DFT results

## Mg3MnO4 in Cmmm, on the lattice of Mg3CuO4
DFT-r2SCAN results
max. atomic spin moment ms: 4.268 μB